Computed values

crystal & case & functional & remark & result \\
\hline
amorphous In-Ga-Zn oxide (In:Ga:Zn = 1:1:4) & In atom (bonded to 5 O; 3.93 Å from the defect) at interstitial H (charge -1; as H on metal; nearest metals Ga at 1.5 Å, Ga at 2.3 Å, Zn at 2.5 Å, Zn at 3.0 Å and Ga at 3.1 Å) & HSE06 on r2SCAN geometries & such values missed their lab check, which had only other elements; a learned potential made the glass; usually not the lowest form at this charge & ¹¹⁵In C_Q 63 MHz \\
InGaZnO4 (amorphous) & In atom (bonded to 5 O; 2.80 Å from the defect) at an O vacancy holding two H (charge +2; as one H on metal and a hydroxyl; the missing O was bonded to 1 In and 2 Ga; nearest metals Ga at 1.9 Å, Ga at 2.1 Å, In at 2.3 Å, Zn at 2.9 Å and Zn at 3.1 Å) & r2SCAN & such values missed their lab check, which had only other elements; a learned potential made the glass; includes a lasting rearrangement of the glass & ¹¹⁵In C_Q -256 MHz; quadrupole asymmetry parameter η 0.66 \\
amorphous In-Ga-Zn oxide (In:Ga:Zn = 1:4:1) & In atom (bonded to 5 O; 3.18 Å from the defect) at interstitial H (charge -1; as H on metal; nearest metals Ga at 1.6 Å, Ga at 2.9 Å, Ga at 3.1 Å, In at 3.2 Å and In at 3.2 Å) & HSE06 on r2SCAN geometries & such values missed their lab check, which had only other elements; a learned potential made the glass; usually not the lowest form at this charge; includes a lasting rearrangement of the glass & ¹¹⁵In C_Q -156 MHz \\
amorphous InGaZnO_x (In/Ga/Zn molar ratio 3/1/1) & In atom (bonded to 6 O; to 5 O without the defect; 2.77 Å from the defect) at interstitial H (charge -1; as a hydroxyl; nearest metals In at 2.7 Å, In at 2.8 Å, In at 2.9 Å, Ga at 2.9 Å and Zn at 3.1 Å) & r2SCAN & such values missed their lab check, which had only other elements; a learned potential made the glass; it may ionize in a larger cell; metals trap two of the electrons, and in HSE06 such forms are almost never as stable as charge +1; includes a lasting rearrangement of the glass & ¹¹⁵In C_Q -174 MHz; quadrupole asymmetry parameter η 0.54 \\